ordered Hf0.5Zr0.5O2 in #65, point defect Pb_{Zr}
functional: DFT (r2SCAN)
Q_Bader(Pb), q = 0: 2.24 e
Q_Bader(Pb), q = -2: 1.43 e